DFT results

Ba4SbBr5 (space group Immm) by GGA-PBEsol -> volume 40.5 Å³/atom
Cd2Hg2ZnSe5 (space group R3m) by Stillinger-Weber (force field) -> volume 26.8 Å³/atom
YRhTe (space group F-43m), -2.4% biaxial strain in the (111) plane by r²SCAN -> volume 22.3 Å³/atom
GeSi7 (space group P3m1), -1% biaxial strain in the (10-10) plane by OFR2 -> volume 19.9 Å³/atom
HfCuGa2 (space group P4/mmm) by PET-OMAD-S (machine-learned potential) -> volume 15.4 Å³/atom
Ba2CaPbS4 (space group P2/m) by r²SCAN -> volume 28.9 Å³/atom
KNaCu2Se2 (space group P-3m1) by MACE-MPA-0 (machine-learned potential) -> volume 23.3 Å³/atom
Ge3Te4 (space group R-3m) by r²SCAN+rVV10 -> volume 27.3 Å³/atom
Ti3Ag5 (space group Amm2) by SevenNet-l3i5 (machine-learned potential) -> volume 17.4 Å³/atom
LaAsO4 (lanthanum orthoarsenate) (space group I41/a) by rMS-RPBEl -> volume 13.7 Å³/atom
Ag3Cu2In (space group P-6m2) by r²SCAN -> volume 16.4 Å³/atom
Zr4InC2S (space group P-6m2) by r²SCAN+D3(BJ)-ATM -> volume 16.8 Å³/atom